Computed values

When the point defect O_As in zinc-blende aluminum arsenide [F-43m] (charge +1, C3v symmetry, local vibrational mode: the 4th highest of 5, in a phonon gap) is calculated with r²SCAN (remark: the structure may be metastable in r2SCAN), the fraction of the mode's kinetic energy localized on the defect's O atom is 0.54, the mode kinetic energy fraction on the top contributor of 3 nearby As atoms is 0.06, the normalized kinetic energy distribution (KED) weight of the As atom contributing 2nd most to the mode out of 3 nearby is 0.06, the modal KE fraction (nearby As, 3rd highest value of 3) is 0.06, the fraction of the mode's kinetic energy on an Al atom 1.94 Å from the defect's O (largest fraction among 3 such atoms) is 0.06 and the proportion of the vibrational mode's kinetic energy carried by an Al neighbour 1.94 Å away from the O of the defect (2nd greatest share of 3 such neighbours) is 0.06.